Computed values

Formula; Space group; System; Method; Remark; Volume [Å³ per atom]
MoInO4F; C2/m; uniaxial strain ∥ [001]: +3%; r2SCAN+rVV10; doubtful: it relaxed to a cell whose proportions differ from the given one's by over 8%; 16.3